Simulation summary

Crystal & Symmetry & System & Method & Remark & Result \\
\hline
a free-standing (111) film of 3 cation layers cut from polar orthorhombic (Pca21) HfO2 & - & polar axis c, with 4 × (O replaced by 2 F) on each face per 45 Å² cell & r2SCAN+rVV10 & not checked against measurements; it may have no barrier to the lower form; only metastable & vacuum level of the positively polarized surface relative to the negatively polarized surface -0.64 eV; ΔIP vs. bare film (bulk VBM reference, mean of both surfaces) 2.27 eV \\
InP(110) + 4.1 O/nm² (adsorbed on the bare surface) & - & in-plane supercell area: 1.47 nm2 & HSE06//r2SCAN+rVV10 & a rebuilt layer, which a real surface needn't reach; r2SCAN+rVV10 missed its lab check on level shifts & shift of the vacuum level from the unmodified surface, relative to the potential deep in the slab -0.01 eV \\
WCl$_{5}$ adsorbed on the silicon-terminated (112) face of tetragonal WSi$_{2}$ already covered with 18.5 tungsten atoms per square nanometer & - & periodic surface cell of 1.24 square nanometres & rev-vdW-DF2 & this method missed its lab check on clean surfaces; an adsorbed state may be short-lived; it may split as it lands; the layer is metastable & ΔE$_{ads}$ (negative for stable adsorption) -8.08 eV; ΔE$_{ads}$ relative to the clean surface (positive = weaker adsorption) -5.19 eV \\
amorphous In-Zn oxide (In:Zn = 1:2) & - & O atom (bonded to 1 In and 3 Zn; 3.14 Å from the defect) at an O vacancy holding one H (charge +1; as H on metal; the missing O was bonded to 5 Zn; nearest metals Zn at 1.9 Å, Zn at 2.0 Å, Zn at 2.1 Å, Zn at 2.4 Å and Zn at 2.5 Å) & LAK on r2SCAN geometries & such values missed their lab check; a learned potential made the glass & ¹⁷O QCC (C_Q) 1.58 MHz \\
zinc-blende GaAs & F-43m & Ga on As's site next to Si on As's site, charge 0, spin 1/2, about C1 symmetry, nucleus: As with 4 Ga at 2.45 to 2.47 Å, 4.01 Å from the atom with the most spin & HSE & sensitive to the k-mesh; the isotropic part lacks core polarization; in a test radical the isotropic part was over 25% off the all-electron value & smallest-magnitude principal value of the ⁷⁵As hyperfine tensor 1.82 MHz; ⁷⁵As hyperfine principal component A$_{2}$ (ordered by magnitude) 4.69 MHz; largest-magnitude principal value of the ⁷⁵As hyperfine tensor 79.8 MHz \\
CH$_{2}$CN* → CHCN* + H* on η2-CuAl(001) (Al/Cu-terminated, axis convention b < c < a) & - & - & rev-vdW-DF2 & this method missed its lab check & activation energy from the adsorbed reactant 1.20 eV \\
an extra He atom in amorphous WSi2 & - & mean over cells, without zero-point energy & r²SCAN & not checked against measurements; for H in metallic glasses such barriers are mostly above the measured ones; a learned potential made the glass & Q$_{perm}$ per atom, from He gas 3.77 eV \\
an O vacancy near the interface of amorphous La2O3 on amorphous HfO2 & - & 1.5 Å into the amorphous La2O3 from interface 2, at a site bonded to 1 Hf + 2 La & TASK & one site in one model; a lower structure may be missing; the same calculation in HSE06 missed its lab check & U_eff (q = +1) 0.57 eV \\
H$_{2}$O* → OH* + H* on Ru(0001) with 3.1 Me-amd per nm² & - & 1.59 nm² cell, Me-amd: N,N'-dimethylacetamidinate & rev-vdW-DF2 & this method missed its lab check on clean surfaces' barriers; any barrier to entering the layer is left out & transition-state level on the energy profile, with the gas-phase reactant as zero -0.01 eV \\
fluorinated (0001)-oriented alpha-phase Al$_{2}$O$_{3}$, fluorine areal density 10.2×10¹⁴ cm⁻² & - & top Al atom (originally bonded to 3 F and 3 O) carrying 1 en (en = ethylenediamine), rebuilt surface, 1.37 nm² simulation cell & r2SCAN+rVV10 & a state may be metastable; the surface has many rebuilt forms, and lower ones may exist & Bader charge of the Al atom 2.60 e; total net charge on the ligands (Bader) 0.09 e; Δz(Al), outward positive 0.06 angstrom; shortest Al-surface bond distance, d$_{min}$ 1.79 angstrom; residual coordination number of the Al atom to the surface 5 \\
inward diffusion of F at the Si-terminated ZrSi2(021) surface & - & axes c < a < b, the most weakly bound atom of an adsorbed layer of 9.8 F atoms/nm² (6 per cell), with the others left on the surface, from its most stable site on the surface to that up to 2.58 Å deep & r2SCAN+rVV10 on rescaled rev-vdW-DF2 geometries & not checked against measurements; a whole plane shifted sideways, so it may depend on the slab's size; the saddle leads to a state with another adatom moved & overall ΔE‡ (no ZPE correction) 4.25 eV \\
amorphous 1:3:6 indium-gallium-zinc oxide & - & O atom (of those within 4 Å) whose 1s level changes most at an O vacancy (charge 0) & LAK with a full core hole on r2SCAN geometries & such values missed their lab check; a learned potential made the glass; some sites may ionize in a larger cell; some sites include a lasting rearrangement of the glass & mean shift of the O K-edge absorption onset relative to the same atom in the defect-free structure (33 sites) -0.28 eV; O K-edge absorption onset shift relative to the same atom without the defect, minimum over 33 sites -0.90 eV; O K-edge XANES onset shift vs. the same atom without the defect (max of 33 sites) 0.39 eV; standard deviation (1σ) of the O K-edge absorption onset shift over 33 sites 0.28 eV; site-averaged O K-edge onset shift ΔE$_{onset}$ for O bonded to 1 Ga and 2 Zn (3 sites, relative to the same atom in the defect-free cell) -0.27 eV \\
wurtzite GaN & P63mc & As on N's site next to Fe on Ga's site, charge -1, spin 2, about C1 symmetry, nucleus: As with 3 Ga at 2.26 Å and 1 Fe at 2.31 Å, part of the defect, 2.31 Å from the atom with the most spin & DD-PBE0 on HSE06 geometries & the isotropic part lacks core polarization & isotropic part of the ⁷⁵As hyperfine interaction 75.6 MHz; ⁷⁵As anisotropic hyperfine constant b (A∥ = a + 2b) 2.91 MHz \\
amorphous InGaO_x (In/Ga = 1/5) & - & O atom (bonded to 2 In and 1 Ga; 3.69 Å from the defect) at interstitial H (charge -1; as a hydroxyl; nearest metals In at 2.5 Å, Ga at 2.6 Å, Ga at 2.6 Å, In at 3.0 Å and Ga at 3.2 Å) & r²SCAN & not checked against measurements; a learned potential made the glass; metals trap two of the electrons, and in HSE06 such forms are almost never as stable as charge +1; without the cell's charged background, about 0.2 eV higher per unit of positive charge; with the core hole its sign may differ & initial-state O 1s core-level binding energy shift relative to the O average in the defect-free film -0.10 eV; defect-induced initial-state shift in the O 1s binding energy of the same atom -0.02 eV \\
cubic elemental silicon (Si) & Fd$\bar{3}$m & interstitial Ar at the 90° Shockley partial, Burgers vector 1/6⟨112⟩, line along ⟨110⟩, glide plane (111), core structure: glide set, with the double-period reconstruction, one defect per 15.4 Å of line & HSE06 on r2SCAN geometries & the same calculation in r2SCAN missed its lab check & E$_{b}$ to the dislocation (E$_{b}$ > 0 attractive), E$_{F}$ − E$_{VBM}$ = 0.09 eV 2.75 eV; E$_{b}$ to the dislocation (E$_{b}$ > 0 attractive), E$_{F}$ − E$_{VBM}$ = 0.97 eV 2.99 eV \\
substitutional nitrogen (N_O) near the interface in an amorphous HfO$_{2}$-on-InGaZn$_{4}$O$_{7}$ stack, both layers amorphous & - & distance to interface 2 = 4.0 Å, in a-InGaZn$_{4}$O$_{7}$, nearest neighbors 1 × Ga, 2 × Zn & HSE & one site in one model; a metastable level; the glass itself may hold the carrier; includes a wider rearrangement of the stack; not converged with the cell's size; an unsure charge correction; this method missed its lab check & thermodynamic charge-state transition energy (+5/+4) measured from the valence band top of amorphous InGaZn$_{4}$O$_{7}$ 2.30 eV; E$_{C}$ − E$_{t}$ (+5/+4, a-InGaZn$_{4}$O$_{7}$) 0.17 eV; thermodynamic charge-state transition energy (+5/+4) measured from the valence band top of amorphous HfO$_{2}$ 2.33 eV; E$_{C}$ − E$_{t}$ (+5/+4, a-HfO$_{2}$) 3.22 eV \\